| crystal | space group | method | result |
|---|---|---|---|
| Co5Fe4HfZr2 | P1 | PET-OMat-S (machine-learned potential) | Hill shear modulus 59.61 GPa; Young's modulus (Voigt–Reuss–Hill average) 154.5 GPa; highest Gamma-point phonon wavenumber of the calculated cell 331.9 1/cm; ΔH_mix relative to HfZr2Co9 (R-3m) and HfZr2Fe9 (R-3m) -7.474 meV per atom; ν (Hill average) 0.296; polycrystalline longitudinal elastic wave velocity v_l 4.782 km/s |
| As2Ti6Zn | P-62m | MACE-MPA-0 (machine-learned potential) | Hill shear modulus 59.66 GPa; Young's modulus (Voigt–Reuss–Hill average) 158.6 GPa; C11 230.4 GPa; C12 138.4 GPa; C13 117.7 GPa; C33 196.8 GPa |
| ZrSi2O6 | C2/c | MACE-MPA-0 (machine-learned potential) | Hill shear modulus 51.13 GPa; Young's modulus (Voigt–Reuss–Hill average) 128.7 GPa; ν (Hill average) 0.258; polycrystalline longitudinal elastic wave velocity v_l 6.822 km/s; v_t (polycrystal) 3.895 km/s; Debye temperature derived from elastic moduli 543.5 K |
| SrZnGa2 | Cmcm | PET-OMAD-S (machine-learned potential) | Hill shear modulus 29.67 GPa; Young's modulus (Voigt–Reuss–Hill average) 74.42 GPa; ν (Hill average) 0.254; polycrystalline longitudinal elastic wave velocity v_l 3.893 km/s; v_t (polycrystal) 2.235 km/s; Debye temperature derived from elastic moduli 270.3 K |